- OH-covered Cu2O(100) (5.6 bridging OH per nm²), a model for native Cu oxide, reaction Mo(C6H6)2 → Mo(C6H6)* + C6H6, 1.43 nm² cell: r²SCAN+rVV10 (remark: an unconfirmed saddle; its electronic state is in doubt) Bader charge of the reacting O atom at the transition state -1.18 e, Bader charge of the reacting Mo atom at the transition state 1.12 e
- Ta(CH3)2Cl2* + CH3* formation from Ta(CH3)3Cl2* on the (10-11) plane of ε-TaN with a terminating N layer: RPBE//rev-vdW-DF2 (remark: it probably has a faster way to split; further bonds break past the saddle; the top lies below the separated reactants or products) activation barrier relative to the adsorbed reactant -0.04 eV, saddle-point energy with respect to the gaseous reactant -1.58 eV